DFT results

Crystal; Space group; System; Theory; Remark; Result
In-Zn-O in the amorphous phase (In:Zn at. ratio 1:3); -; "In atom (bonded to 5 O; 3.70 Å from the defect) at an O vacancy holding one H (charge -1; as H on metal; the missing O was bonded to 1 In and 3 Zn; nearest metals Zn at 1.5 Å, Zn at 2.0 Å, Zn at 2.1 Å, In at 2.1 Å and In at 3.5 Å)"; LAK on r2SCAN geometries; "such values missed their lab check, which had only other elements; a learned potential made the glass; it may ionize in a larger cell; metals trap two of the electrons, and in HSE06 such forms are almost never as stable as charge +1"; C_Q(¹¹⁵In) -161 MHz
reaction Pt(CH3)2(cod)(g) + SiH4(g) → PtSi(s) + 2 CH2CHCCH(g) + 4 H2(g) + 2 CH3(g); -; cod: 1,5-cyclooctadiene; RPBE//rev-vdW-DF2; this method missed its lab check, putting depositions too far uphill; "electronic contribution to the reaction energy 6.44 eV; reaction Gibbs energy at 200 °C with all gaseous species at partial pressures of 1 bar 1.00 eV; reaction Gibbs energy at 300 °C with all gaseous species at partial pressures of 1 bar 0.06 eV; reaction Gibbs energy at 400 °C with all gaseous species at partial pressures of 1 bar -0.90 eV"
clean Co(0001); -; "surface Co atom (bonded to 9 Co, and to Cl of the adsorbate; 0.1 Å above the adsorbate-free surface's top heavy atom; one of 6 alike) beside reacted Cl2 (split into 2 × Cl (on Co)), coverage 1.19 per nm²"; r2SCAN on r2SCAN+rVV10 geometries; other products may be lower; "Bader charge on Co in the ground state 0.12 e; final-state Bader charge of Co, including the core-hole charge 0.00 e; Co local magnetic moment (spin part, ground state) 1.83 Bohr magnetons; μ_spin(Co) with the core hole 0.51 Bohr magnetons; range of initial-state Co 2p3/2 core-level shifts among like atoms (max − min) 0.07 eV"
BSi2Ti6; P-62m; r2SCAN structure; PBEsol; -; "G/A (ballistic) across (0001) 0.711 ×10¹⁵ S/m²; G/A (ballistic) across (10-10) 0.249 ×10¹⁵ S/m²; G/A (ballistic) across (11-20) 0.259 ×10¹⁵ S/m²; G/A (ballistic) across (10-11) 0.625 ×10¹⁵ S/m²"
interstitial O in amorphous In-Ga-Zn oxide (In:Ga:Zn = 5:1:3); -; at a site where it rests at charge 0 as a peroxide ion, with O bonded to In at 2.17 Å, In at 2.21 Å, and O bonded to Zn at 2.00 Å, Zn at 2.07 Å, Zn at 2.19 Å; HSE06; "a learned potential made the glass; not checked against measurements, and a related check on crystals missed; a single hole may be bound too weakly; one site in one model"; effective correlation energy U -0.20 eV
a-In-Ga-Zn-O (In:Ga:Zn = 3:1:2) containing an H_i defect; -; 168-atom sample no. 1; DD-PBE0; "a learned potential made the glass; the activation energy is too high, to judge by measurements"; effective long-range hopping barrier with the deepest site as energy zero, charge +1 1.08 eV
an isolated pair of neutral I and Re atoms; -; lowest electronic state found, classical scattering by the repulsive part of the potential, Re striking I at rest, by laboratory energy; scalar-relativistic r2SCAN; not checked against measurements; "nuclear stopping cross-section Sn(E) at E = 247 eV 694 eV Å²; nuclear stopping cross-section Sn(E) at E = 740 eV 1350 eV Å²; nuclear stopping cross-section Sn(E) at E = 2467 eV 2570 eV Å²; nuclear stopping cross-section Sn(E) at E = 7402 eV 4330 eV Å²"
polar dissociation of an isolated B(SiH3)Cl2 molecule to BCl2⁺ and SiH3⁻ by electron impact; -; -; ωB97M-V//ωB97X-D3(BJ); not checked against measurements; minimum energy thermochemically required for the reaction at 0 K 9.50 eV
substitutional N at the O site in a-InGaZnO with In:Ga:Zn = 2:3:1; -; at an O site originally bonded to Ga at 1.84 Å, Ga at 1.87 Å, In at 2.07 Å, Fermi level at the conduction band minimum, against ½N2 and ½O2; HSE06; "a learned potential made the glass; not checked against measurements, and a related check on crystals missed; a single hole may be bound too weakly; one site in one model"; formation energy at charge 0 4.59 eV
Ruddlesden-Popper Ca3Hf2O7; -; stress-free, space group Cmc21; r2SCAN+rVV10; not checked against measurements; "CN_eff(Hf) 6; maximum Hf displacement from the ideal position 0.12 Å; maximum O displacement from the ideal position 0.68 Å"
dissociation step *CH3C(CH2)(CH3)N → *CH3C(CH3)N + *CH2 on the (111) facet of Mo; -; -; harmonic transition-state theory on optB88-vdW//rev-vdW-DF2; the same calculation in rev-vdW-DF2 missed its lab check on barriers; "200 °C forward rate constant, log10(k/s⁻¹) 5.9; 300 °C forward rate constant, log10(k/s⁻¹) 7.2; 400 °C forward rate constant, log10(k/s⁻¹) 8.1; log10 of the reverse rate coefficient in s⁻¹ per surface site at 300 °C, for unit coverages of the reacting species 4.4"
AlH(CH3)Cl* ⟶ AlH(CH3)* + Cl* at the Al-terminated (110) facet of γ-phase TiAl; -; -; r2SCAN+rVV10//rev-vdW-DF2; "this method puts whole depositions too far uphill; the slab's lower magnetic state isn't used"; energy change of the surface reaction, each species adsorbed on its own 0.22 eV
amorphous indium gallium zinc oxide with an atomic ratio of In:Ga:Zn = 2:1:1; -; "In atom (bonded to 5 O; 2.84 Å from the defect) at interstitial H (charge -1; as a hydroxyl; nearest metals Zn at 2.5 Å, Zn at 2.6 Å, Ga at 2.7 Å, In at 2.8 Å and Ga at 3.0 Å)"; LAK on r2SCAN geometries; "such values missed their lab check, which had only other elements; a learned potential made the glass; the structure isn't a minimum in HSE06; metals trap two of the electrons, and in HSE06 such forms are almost never as stable as charge +1; includes a lasting rearrangement of the glass; the sign means little, as η is near 1"; C_Q(¹¹⁵In) -247 MHz
polar orthorhombic (Pca21) Hf0.5Zr0.5O2 with Ti on 6.25% of the cation sites; -; (111) film at +2% biaxial strain, one quasi-random Hf15Zr15Ti2O64 cell, uniform polarization reversal with the polar and spacer layers swapping roles; r²SCAN; not checked against measurements; "ΔE between final and initial polarization states, E_final − E_initial, with dopants kept on their original sites 0.1 meV per formula unit; half the switched polarization along c 40.8 μC/cm²"
amorphous indium gallium oxide (In:Ga = 1:5 in atomic ratio) with interstitial hydrogen; -; 180-atom sample no. 2, Fermi level at the conduction band minimum, against ½H2; HSE06 (relaxed in HSE06); "a learned potential made the glass; not checked against measurements"; "minimum formation energy among the sites for charge +1 -0.45 eV; ΔEf(q = -1) at the lowest-energy site, with q = -1 limited to the hydride 0.35 eV"
the gas-phase reaction AsFCl2 → AsCl2 + F; -; -; PBE0-D3(BJ); -; "d(As-F) to the leaving ligand in the reactant 1.729 Å; total bond order to the leaving ligand (Wiberg-Mayer analysis) 0.70; reciprocal of the compliance constant of the bond that breaks 413 N/m; atoms-in-molecules (AIM) charge on the leaving ligand in the reactant -0.68 e; electronic dissociation energy to frozen fragments 432 kJ mol⁻¹"